Calculated properties

formula, space group, case, theory, remark, total spin moment ms of the cell [μ_B], max. atomic spin moment ms [μ_B]
Na6O2BrCl, Fm-3m, "Se substituting for Br, 1 in 4", WC, -, 1, 0.205
trigonal GaAlAs2, P3m1, "neutral missing arsenic atom (v_As) (site 5 of 6), periodic cell with 36 atoms", optB86b-vdW, doubtful, 0.306, 0.034
SnGe2Si7, Cm, "neutral Ge vacancy (next to 4 Si), 30-atom cell", PBE, doubtful, 0.163, 0.020
orthorhombic LiMnVO4, Cmcm, "nitrogen incorporated on the oxygen sublattice (N_O) (4-fold site), doped with 12.5% nitrogen", r2SCAN, not the ground state, 9, 3.647
InAl2P3, P3m1, "Ge substituting for Al (site 2 of 2), 1 in 8", LAK, "doubtful: the moment doesn't fit the electron count, so bands are partly filled on this k-mesh", 0.734, 0.134
monoclinic In4AlAs5, Cm, "neutral missing arsenic atom (v_As) (site 3 of 5), periodic cell with 30 atoms", mBJ, doubtful, 0.000, 0.000
ScAlN2, R-3m, "neutral Sc vacancy, 28-atom cell", mBJ, -, 2.926, 0.341
Ba2BiTaO6, R-3, "neutral Ta vacancy, 40-atom cell", PBEsol, "doubtful: the moment doesn't fit the electron count, so bands are partly filled on this k-mesh", 0.727, 0.077
rhombohedral LiPF6, R-3, "neutral native lithium interstitial (Li_i), biaxial ε∥ = +3%, (0001) plane in the ordered lattice's basis, cell size 32 atoms", PBEsol+D3, -, 1, 0.377
orthorhombic SnHf2SiO8, Pmmm, "bismuth incorporated on the hafnium sublattice (Bi_Hf) (site 2 of 2), 1/6 substitution", r2SCAN, doubtful, 0.333, 0.055
trigonal Ca2NH, P-3m1, "neutral missing hydrogen atom (v_H), periodic cell with 36 atoms", PBE, -, 1, 0.038
MgScAlO4, R3m, "Zn substituting for Al, 1 in 4", PBE, -, 0.999, 0.192
monoclinic YTaO4, P2_1, "neutral missing yttrium atom (v_Y), periodic cell with 24 atoms", PBE, doubtful, 1, 0.328
monoclinic Sr3Ca2O5, C2/m, "neutral missing strontium atom (v_Sr) (site 1 of 2), periodic cell with 30 atoms", LDA, -, 1.982, 0.197
alpha-cristobalite SiO2, P41212, "B substituting for Si, 25% B", vdW-DF-C09, doubtful, 0.005, 0.003
tetragonal K2MnV2O7, P-42_1m, "zirconium incorporated on the vanadium sublattice (Zr_V), 1/4 substitution", PBEsol, -, 8.998, 4.093
orthorhombic SnSi3O8, Cmmm, "neutral missing silicon atom (v_Si) (site 2 of 2), periodic cell with 24 atoms", PBE, "doubtful: the moment doesn't fit the electron count, so bands are partly filled on this k-mesh", 3.741, 0.384
rhombohedral Cd3ZnS2Se2, R3m, "chlorine incorporated on the sulfur sublattice (Cl_S) (next to 4 Cd), doped with 25% chlorine", PBEsol+D3, doubtful, 0.183, 0.088
trigonal HgZn2S2Se, P3m1, "aluminum incorporated on the mercury sublattice (Al_Hg) (next to 1 S and 3 Se), doped with 16.7% aluminum", PBEsol0, doubtful, 0.500, 0.049
Sr2CaF6, P-3m1, "neutral Cu interstitial, 36-atom cell", PW91, -, 1, 0.396
monoclinic HfZrO4, P2_1/m, "neutral missing hafnium atom (v_Hf), periodic cell with 24 atoms", PBEsol, "doubtful: the moment doesn't fit the electron count, so bands are partly filled on this k-mesh", 2.566, 0.446
trigonal SnSi3, P-3m1, "phosphorus incorporated on the silicon sublattice (P_Si) (next to 4 Si), 1/24 substitution", PBE, doubtful, 0.121, 0.025
KBiS2, R-3m, "Cl substituting for S, 1 in 14", PBE, doubtful, 0.140, 0.008
hexagonal Mg2Sn3O8, P6_3mc, "lithium incorporated on the magnesium sublattice (Li_Mg) (6-fold site), 1/4 substitution", PBE, -, 0.998, 0.097